Computed values

Within r2SCAN+rVV10, a surface N atom (bonded to 2 H, and to C of the adsorbate; 0.8 Å above the adsorbate-free surface's top heavy atom; one of 2 alike) beside reacted hexafluorobutadiene (turned into C4H4F6N2 (with H4N2 from the slab, on Si)) on (2×1)-reconstructed Si(100) surface with one Si–NH2 and one Si–H per dimer, all Si–NH2 on the same side of the row (coverage 0.85 per nm²) (remark: other products may be lower) is found to have an interatomic distance between bonded N and H atoms of 1.01 Å and a substrate–adsorbate bond distance d(N–C) of 1.40 Å.
An N atom (in C8H26N4Zr; bonded to H, 2 C and Zr; donating an H bond to O; one of 2 alike) of reacted Zr(NMe2)4 (turned into C8H26N4Zr (with H2 from the slab, on O)) on hydroxylated monoclinic HfO2(-111), with 2.3 terminal OH, 2.3 bridging OH and 2.3 H2O per nm² (coverage 0.76 per nm²) was studied in r2SCAN+rVV10 (remark: other products may be lower), where its interatomic distance between bonded N and H atoms equals 1.05 Å, its interatomic distance between bonded N and C atoms equals 1.47 Å, its interatomic distance between bonded N and Zr atoms equals 2.38 Å, its H-to-acceptor separation in the H bond donated to oxygen equals 1.69 Å and its height above the topmost non-hydrogen atom of the adsorbate-free surface equals 1.8 Å.
An N atom (bonded to 2 H and C, and to Ru of the surface) of intact adsorbed (3-aminopropyl)triethoxysilane on bare Ru(0001) (coverage 0.63 per nm²) was studied in r2SCAN+rVV10, where its interatomic distance between bonded N and H atoms equals 1.02 Å, its interatomic distance between bonded N and C atoms equals 1.48 Å, its N(adsorbate)-Ru(surface) bond distance equals 2.24 Å and its height above the topmost non-hydrogen atom of the adsorbate-free surface equals 2.3 Å.
Within r2SCAN+rVV10, a surface N atom (bonded to H and 3 Ti, and to Zr of the adsorbate; 0.1 Å above the adsorbate-free surface's top heavy atom; one of 2 alike) beside the adsorbed product of the step N-H* + Zr(NMe2)4 → N-Zr(NMe2)3* + HNMe2 on TiN(111) with a full NH adlayer extending the nitrogen sublattice (coverage 1.08 per nm²) (remark: an idealized termination; the product may have lower forms) is found to have an interatomic distance between bonded N and H atoms of 1.02 Å, a minimum bond distance r_min(N–Ti) of 2.06 Å, a d_max(N–Ti) of 2.14 Å and a substrate–adsorbate bond distance d(N–Zr) of 2.49 Å.
Within r2SCAN+rVV10, an N atom (bonded to H, C and N; donating an H bond to O) of intact adsorbed 1,2,4-triazole on hydroxylated anatase TiO2(001) slab with 4.7 terminally bound OH per nm² of surface (coverage 0.78 per nm²) (remark: the real surface's full reconstruction is left out) is found to have an interatomic distance between bonded N and H atoms of 1.03 Å, an interatomic distance between bonded N and C atoms of 1.33 Å, an interatomic distance between bonded N atoms of 1.35 Å, a H-to-acceptor separation in the H bond donated to oxygen of 1.80 Å and a height above the topmost non-hydrogen atom of the adsorbate-free surface of 1.2 Å.
A surface N atom (bonded to H and 2 Si; 0.3 Å below the adsorbate-free surface's top heavy atom) beside reacted iPrOH (split into C3H7O (on Si) and H (on N)) on bare β-Si3N4(0001) (coverage 0.67 per nm²) was studied in r2SCAN+rVV10 (remark: the surface is metastable, as it has a lower form; other products may be lower), where its interatomic distance between bonded N and H atoms equals 1.01 Å and its interatomic distance between bonded N and Si atoms equals 1.71 Å.